DFT results

| compound | space group | case | method | specific surface energy [J/m2] |
|---|---|---|---|---|
| rhombohedral CaSn(BO₃)₂(011̄2) slab | R3̄, no. 148 | - | DFT (r2SCAN) | 0.94 |
| triclinic Sr₄TiN₄(101̄) slab | P1̄, no. 2 | - | DFT (r2SCAN) | 0.79 |
| orthorhombic Y₃HfN₄(201) slab | Cmmm, no. 65 | - | DFT (r2SCAN) | 1.22 |
| monoclinic TaV₂W₂Si₁₀(100) slab | C2, no. 5 | - | DFT (r2SCAN) | 2.26 |
| tetragonal Ti₄MoTe₄(110) slab | I4/m, no. 87 | - | DFT (r2SCAN) | 0.31 |
| orthorhombic RuGa₂(011) slab | Fddd, no. 70 | - | DFT (r2SCAN) | 1.73 |
| Pd7InGe2 | I4/mmm | (112) surface | DFT (r2SCAN) | 1.44 |
| A15 Ta₃Sn(221) slab | - | - | r2SCAN+rVV10 | 2.47 |
| triclinic TiSn₁₅H₆₄(001) slab | P1, no. 1 | - | r2SCAN+rVV10 | 0.08 |
| Mg16TiAl12 | I-43m | (111) surface | DFT (r2SCAN) | 0.83 |
| monoclinic Ca₂Fe₇O₁₁(101) slab | C2/m, no. 12 | - | r2SCAN+rVV10 | 1.82 |
| Sc4Ir7Ga6 | Im-3m | (211) surface | r2SCAN+rVV10 | 1.99 |